First-principles data

r2SCAN+rVV10 run on chlorine-passivated Si(100)-2×1 surface with a single Cl on every dimer atom, O atom (in C2HF3O2; bonded to H and C) of reacted CF3COOH (inserted into a surface Si-Si bond), adsorbed at a surface density of 0.85 × 10¹⁴ per cm² (remark: other products may be lower) finished: O–H bond length = 0.97 Å, O–C bond length = 1.39 Å, vertical offset Δz from the highest non-H atom of the pre-adsorption surface = -0.4 Å
r2SCAN+rVV10 run on (101) surface of α-cristobalite SiO2 with a single-silanol density of 4.9 nm⁻², surface O atom (bonded to H and Si, and to Hf of the adsorbate; 0.1 Å above the adsorbate-free surface's top heavy atom; one of 2 alike) beside intact adsorbed HfF4, adsorbed at a surface density of 0.61 × 10¹⁴ per cm² finished: O–H bond length = 0.97 Å, O–Si bond length = 1.66 Å, bond length between surface O and adsorbate Hf = 2.37 Å
r2SCAN+rVV10 run on amorphous InGaZnO4 with 6.9 OH per nm², O atom (bonded to H and C; donating an H bond to O) of intact adsorbed acetic acid, coverage 0.86 per nm² (remark: one small patch, and a learned potential made the glass; the surface is metastable, as it has a lower form) finished: O–H bond length = 1.08 Å, O–C bond length = 1.30 Å, H···acceptor distance of the hydrogen bond donated to O = 1.38 Å, vertical offset Δz from the highest non-H atom of the pre-adsorption surface = 0.4 Å
r2SCAN+rVV10 run on Ir(111), with a quarter layer of O in fcc hollows (2×2), surface O atom (bonded to H, and to Si of the adsorbate; 1.8 Å above the adsorbate-free surface's top heavy atom) beside reacted SiH3Cl (split into ClSi (on Ir and O), 2 × H (on Ir) and OH (with O from the slab, with no bond to the surface)), coverage 0.98 per nm² (remark: other products may be lower) finished: O–H bond length = 0.97 Å, bond length between surface O and adsorbate Si = 1.63 Å